DFT results

VMnIrAl (space group F-43m) was studied in DFT (r2SCAN), where its intensity reflection coefficient at 450 nm equals 60 %, its intensity reflection coefficient at 550 nm equals 65 %, its intensity reflection coefficient at 633 nm equals 65 % and its intensity reflection coefficient at 650 nm equals 64 %.

HfMg$_2$Rh$_4$Ti (space group P4/mmm) was studied in DFT (r2SCAN), where its intensity reflection coefficient at 450 nm equals 49 %, its intensity reflection coefficient at 550 nm equals 36 %, its intensity reflection coefficient at 633 nm equals 50 % and its intensity reflection coefficient at 650 nm equals 54 %.

Cu$_2$In$_3$Sr$_2$ (space group C2/m) was studied in DFT (r2SCAN), where its intensity reflection coefficient at 450 nm equals 53 %, its intensity reflection coefficient at 550 nm equals 60 %, its intensity reflection coefficient at 633 nm equals 67 % and its intensity reflection coefficient at 650 nm equals 68 %.

Al$_2$CuLaPd (space group P4/nmm) was studied in DFT (r2SCAN), where its intensity reflection coefficient at 450 nm equals 52 %, its intensity reflection coefficient at 550 nm equals 54 %, its intensity reflection coefficient at 633 nm equals 55 % and its intensity reflection coefficient at 650 nm equals 58 %.

Within DFT (r2SCAN), InZn$_3$Zr$_4$ (space group P4/mmm) is found to have an intensity reflection coefficient at 450 nm of 54 %, an intensity reflection coefficient at 550 nm of 55 %, an intensity reflection coefficient at 633 nm of 54 % and an intensity reflection coefficient at 650 nm of 53 %.

Within DFT (r2SCAN), Y5RhSe4 (space group I4/mmm) is found to have an intensity reflection coefficient at 450 nm of 32 %, an intensity reflection coefficient at 550 nm of 20 %, an intensity reflection coefficient at 633 nm of 33 % and an intensity reflection coefficient at 650 nm of 35 %.

Within DFT (r2SCAN), AsIrSc (space group P$\bar{6}$2m) is found to have an intensity reflection coefficient at 450 nm of 43 %, an intensity reflection coefficient at 550 nm of 45 %, an intensity reflection coefficient at 633 nm of 45 % and an intensity reflection coefficient at 650 nm of 45 %.

Within DFT (r2SCAN), Zr2ZnN (space group Cmcm) is found to have an intensity reflection coefficient at 450 nm of 53 %, an intensity reflection coefficient at 550 nm of 53 %, an intensity reflection coefficient at 633 nm of 57 % and an intensity reflection coefficient at 650 nm of 57 %.

Within DFT (r2SCAN), AgSc$_3$ (space group Imma) is found to have an intensity reflection coefficient at 450 nm of 45 %, an intensity reflection coefficient at 550 nm of 48 %, an intensity reflection coefficient at 633 nm of 53 % and an intensity reflection coefficient at 650 nm of 53 %.

Within DFT (r2SCAN), AuCoLa$_6$Ru$_2$ (space group R3) is found to have an intensity reflection coefficient at 450 nm of 55 %, an intensity reflection coefficient at 550 nm of 55 %, an intensity reflection coefficient at 633 nm of 57 % and an intensity reflection coefficient at 650 nm of 57 %.

Within DFT (r2SCAN), GaIn$_4$Mg$_5$ (space group P4/mmm) is found to have an intensity reflection coefficient at 450 nm of 82 %, an intensity reflection coefficient at 550 nm of 83 %, an intensity reflection coefficient at 633 nm of 77 % and an intensity reflection coefficient at 650 nm of 74 %.

Within DFT (r2SCAN), FePtV$_2$ (space group P4/mmm) is found to have an intensity reflection coefficient at 450 nm of 60 %, an intensity reflection coefficient at 550 nm of 55 %, an intensity reflection coefficient at 633 nm of 57 % and an intensity reflection coefficient at 650 nm of 57 %.